K2AgRhCl6 in P2_1/c, #14 by HSEsol => formation energy -1.3 eV/atom